{"formula": "a-InGaZnO4 obtained at a quenching rate of 270 K ps⁻¹", "case": "O atom (bonded to 2 In and 2 Ga; 3.82 Å from the defect) at interstitial H (charge -1; as a hydroxyl; nearest metals In at 2.6 Å, In at 2.7 Å, Ga at 2.8 Å, In at 2.8 Å and In at 3.0 Å)", "xc": "LAK on r²SCAN geometries", "remark": "such values missed their lab check; a learned potential made the glass; metals trap two of the electrons, and in HSE06 such forms are almost never as stable as charge +1; includes a lasting rearrangement of the glass", "quadrupole coupling C_Q of ¹⁷O [MHz]": 3.30}
{"formula": "amorphous phase of In-Ga-Zn-O with 4:2:3 cation stoichiometry", "case": "O atom (bonded to 4 In; 3.72 Å from the defect) at interstitial H (charge -1; as a hydroxyl; nearest metals Ga at 2.4 Å, Zn at 2.5 Å, Ga at 2.8 Å, Ga at 2.9 Å and In at 3.0 Å)", "xc": "HSE06 on r²SCAN geometries", "remark": "such values missed their lab check; a learned potential made the glass; it may ionize in a larger cell; metals trap two of the electrons, and in HSE06 such forms are almost never as stable as charge +1; includes a lasting rearrangement of the glass; the sign means little, as η is near 1", "quadrupole coupling C_Q of ¹⁷O [MHz]": 1.89}
{"formula": "amorphous indium-zinc oxide (2:1 In:Zn)", "case": "O atom (bonded to 4 In at 2.10 to 2.20 Å), defect-free, quenched sample 1", "xc": "HSE06 on r²SCAN geometries", "remark": "such values missed their lab check; a learned potential made the glass", "quadrupole coupling C_Q of ¹⁷O [MHz]": -2.43}